Ba2BiGaO5 [Pbcm, orthorhombic] by r2SCAN+U -> net spin moment 0.00 μ_B/atom